Simulation summary

According to DFT-HSE06, Hf5NbPd4Al6 [Amm2] has a calculated Eg of 0.00 eV.
According to DFT-r2SCAN, a (11-20) slab of rubidium manganese vanadium chloride RbMnVCl6 [P312] (t_film = 6.3 Å) has a surface energy γ of 0.13 J/m².
According to PBEsol+U, Sb_Se in NpOSe [P4/nmm] (1-in-8 replacement) has a total spin moment ms of the cell of 27.25 μ_B and a largest local spin magnetic moment μ_spin of 3.139 μ_B.
At the DFT-r2SCAN level, a (11-20) slab of lanthanum zinc chromium oxide La2ZnCrO6 [R-3] (t_film = 8.3 Å) shows a net magnetization of 0.20 μ_B/atom.
At the DFT-r2SCAN level, In_Zn in strontium zinc phosphide SrZn2P2 [P-3m1] (1-in-12 replacement) shows a substitutional energy of 1.28 eV.
According to revTPSS, Br_S (site 1 of 8) in hafnium zirconium tin sulfide HfZr2SnS8 [P3m1] (1-in-24 replacement) (remark: doubtful: the moment doesn't fit the electron count, so bands are partly filled on this k-mesh) has a total spin moment ms of the cell of 0.623 μ_B and a largest local spin magnetic moment μ_spin of 0.056 μ_B.
At the HSE06+D3 level, a 2D form of hafnium tin sulfide HfSnS4 [C2/c] (1 monolayer) shows an E_vac − E_VBM of 7.37 eV.
At the DFT-PBEsol level, AuAgN2O6 [P2] (remark: doubtful) shows a directionally averaged hole effective mass (harmonic mean) of 1.756 m_e.
According to DFT-r2SCAN, TiNi5Cu2 [I4/mmm] has a DOS within ~0.2 eV of EF of 0.686 states/eV per atom.
At the DFT (LDA) level, intermetallic MgPt2In (100) [I4/mmm] (t_film = 10.4 Å) (remark: doubtful: it includes the strain energy of another functional's geometry) shows a surface energy γ of 1.48 J/m².
According to DFT-HSE06, a (010) slab of cadmium zinc sulfide CdZn2S3 [Cc] (t_film = 17.6 Å) has an electron affinity of 3.63 eV.
According to DFT-PBEsol, a (11-20) slab of yttrium gallium nitride YGaN2 [P3m1] (t_film = 7.0 Å) has a surface energy γ of 0.88 J/m².
At the HSE12 level, Sr_Ba in MnBaCO3F2 [P63/m] (1-in-6 replacement) shows a calculated largest Eg near the Fermi energy of 6.170 eV, a calculated E_gap (HOMO-LUMO) of 6.170 eV, a total spin moment ms of the cell of 30 μ_B and a largest local spin magnetic moment μ_spin of 4.368 μ_B.
According to MACE-MPA-0 (machine-learned potential), a neutral As-on-P antisite (site 3 of 4) in InGa5P4As2 [Cm] (36-atom cell, from the pure elements) has an E_f of 0.09 eV.
At the HISS level, intermetallic ScZr2Au6 (010) [C2/m] (t_film = 7.7 Å) (remark: doubtful: it includes the strain energy of another functional's geometry) shows a surface energy γ of 1.09 J/m².
At the HSE12 level, N substituting for O in MgH4O2At2 [C2/m] (1 in 8) shows a calculated E_gap (HOMO-LUMO) of 2.169 eV, a total spin moment ms of the cell of 1 μ_B and a largest local spin magnetic moment μ_spin of 0.617 μ_B.